Computed values

Calculations on trigonal CsNiIrBr<sub>6</sub> [No. 149] with r2SCAN+U+rVV10 yield a V<sub>zz</sub> at the Ir nucleus of 2.11 ×10²¹ V/m², a η of the EFG at Ir of 0.00, a magnitude of the Ir quadrupole coupling constant of 41.6 MHz and a frequency of the uppermost Ir NQR line of 20.8 MHz.
Calculations on O-site Cl (Cl<sub>O</sub>) in tetragonal Ba<sub>2</sub>ScO<sub>3</sub>F [No. 107] (2a position (0, 0, 0.48), optimal growth conditions for forming this defect) with r2SCAN with HSE06 band edges (remark: further charges may be stable) yield a formation energy with the Fermi level at midgap of 0.02 eV.
Calculations on monoclinic CuAl(11-2)/orthorhombic LaAsTe(101) with r2SCAN+rVV10 yield an interface dipole of 0.59 eV.
Calculations on a film of hexagonal V<sub>2</sub>AlC(0001) on cubic PbS(100) with r2SCAN+rVV10 with HSE06 band edges (remark: this method failed a lab check: a barrier's change between two metals on one substrate) yield an E<sub>c</sub> − E<sub>F</sub> at the interface of 0.15 eV.